DFT results

Nb (Im-3m), substitutional Sn (Nb site) at the 1/2⟨111⟩ dislocation of edge character, b = 1/2⟨111⟩, line direction ⟨112⟩, slip plane (110), defect spacing of 8.0 Å along the line
functional: GGA-PBEsol
Sn nearest-neighbour distance at the dislocation core: 2.85 Å
net charge of Sn at the dislocation core from Löwdin population analysis: -0.41 e
separation between the most favourable binding site and the centre of the dislocation core: 1.9 Å
percentage excess in Voronoi volume at its preferred site in the pristine core: 12.2 %